Formula & Symmetry & Functional & Result & lab value \\
\hline
Mo$_3$Ge$_4$Si$_2$ & I4/mmm, tetragonal & r2SCAN & ΔE$_f$ -0.21 eV/atom & - \\
GeF3(NMe2), 200 °C & - & B3LYP-D3(BJ) saddle energies with OrbMol vibrations in transition-state theory and a hole-coating simulation & log10 hole-coating exposure (Pa·s) 3.39; decimal logarithm of the fractional coverage on the more slowly coated surface -0.36 & - \\
SiH2(N1CCCCC1)2, 100 °C & - & PBE-D3 & E$_{saddle}$ (oxide) 0.02 eV; reaction energy (oxide surface) -0.57 eV; log₁₀(selectivity for oxide) 7.05; decimal logarithm of the fractional coverage on the more slowly coated surface -6.57 & - \\
Lu3Y2Pt2Sn & I-42m & r2SCAN & mean atomic volume 24.8 A^3/atom & - \\
CsRh2B2 & I4/mmm & r²SCAN+rVV10 & ΔE$_f$ -0.25 eV/atom & - \\
corundum (Al$_2$O$_3$) & - & DD-r²SCANH & theoretical E$_{gap}$ 10.28 eV & band gap 8.8 eV (α (sapphire)) \\
chalcopyrite MgSnAs2 & I-42d & HSE06 & theoretical E$_{gap}$ 1.29 eV & - \\
MoSe2: monolayer MoSe2 with 1 F, 1 Mo and 1 O added, and 1 Se removed, structure bda636 & - & PBEsol & E − E$_{start}$ 0.77 eV & - \\